{"formula": "Ga2S5Se", "sg": "#1", "xc": "r2SCAN+rVV10", "effective hole mass mh* along the direction of smallest mass [m_e]": 1.15, "mh* along the heaviest direction [m_e]": 3.70, "magnitude of the exchange splitting of the valence band edge [eV]": 0.00, "splitting between the top two valence bands at the VBM [eV]": 0.20}
{"formula": "HgMgSe2", "sg": "#115", "xc": "r2SCAN+rVV10", "effective hole mass mh* along the direction of smallest mass [m_e]": 0.77, "mh* along the heaviest direction [m_e]": 1.07, "magnitude of the exchange splitting of the valence band edge [eV]": 0.00, "splitting between the top two valence bands at the VBM [eV]": 0.00}
{"formula": "CdAlSbS", "sg": "R3m", "xc": "r2SCAN+rVV10", "effective hole mass mh* along the direction of smallest mass [m_e]": 0.31, "mh* along the heaviest direction [m_e]": 2.44, "magnitude of the exchange splitting of the valence band edge [eV]": 0.00, "splitting between the top two valence bands at the VBM [eV]": 0.00}
{"formula": "orthorhombic gadolinium manganite", "xc": "r2SCAN+U+rVV10", "effective hole mass mh* along the direction of smallest mass [m_e]": 1.89, "mh* along the heaviest direction [m_e]": 4.15, "magnitude of the exchange splitting of the valence band edge [eV]": 1.78, "splitting between the top two valence bands at the VBM [eV]": 0.85}
{"formula": "AlGaRaSe4", "sg": "#125", "xc": "r2SCAN+rVV10", "effective hole mass mh* along the direction of smallest mass [m_e]": 1.03, "mh* along the heaviest direction [m_e]": 1.20, "magnitude of the exchange splitting of the valence band edge [eV]": 0.00, "splitting between the top two valence bands at the VBM [eV]": 0.00}
{"formula": "AgKNd2S4", "sg": "#63", "xc": "r2SCAN+rVV10", "effective hole mass mh* along the direction of smallest mass [m_e]": 0.38, "mh* along the heaviest direction [m_e]": 4.19, "magnitude of the exchange splitting of the valence band edge [eV]": 0.00, "splitting between the top two valence bands at the VBM [eV]": 0.15}
{"formula": "ZnCN2", "sg": "I-42d", "xc": "r2SCAN+rVV10", "effective hole mass mh* along the direction of smallest mass [m_e]": 1.03, "mh* along the heaviest direction [m_e]": 4.69, "magnitude of the exchange splitting of the valence band edge [eV]": 0.00, "splitting between the top two valence bands at the VBM [eV]": 0.10}